- titanium monosulfide (TiS) (P-6m2, no. 187), bromine incorporated on the sulfur sublattice (BrS), substitution level 1/18: LDA (remark: doubtful: it includes the strain energy of another functional's geometry) substitution energy 2.20 eV
- α-AgGaO2 (R-3m), Te substituting for Ga, 1 in 13: PBEsol substitution energy 4.57 eV
- zirconium diboride (ZrB2) (P-3m1, no. 164), palladium incorporated on the zirconium sublattice (PdZr), substitution level 1/18: LDA (remark: doubtful: it includes the strain energy of another functional's geometry) substitution energy 5.29 eV
- YbPdTl (P31m, no. 157), zinc incorporated on the thallium sublattice (ZnTl), substitution level 1/9: PET-OMat-S (machine-learned potential) substitution energy -0.34 eV
- Ga5AlP3As3 (P3m1), Sn substituting for Ga (site 1 of 5), 1 in 15: AM05 (remark: doubtful: it includes the strain energy of another functional's geometry) substitution energy 1.52 eV
- Cd4Zn2Se3Te3 (P3m1, no. 156), copper incorporated on the cadmium sublattice (CuCd) (site 3 of 4), substitution level 1/12: r2SCAN substitution energy 1.10 eV
- D019 MoCo3, gallium incorporated on the cobalt sublattice (GaCo), substitution level 1/18: r²SCAN-L (remark: doubtful: it includes the strain energy of another functional's geometry) substitution energy 0.12 eV
- HfFeCo4 (F-43m), Au substituting for Co, 1 in 16: r2SCAN substitution energy 0.80 eV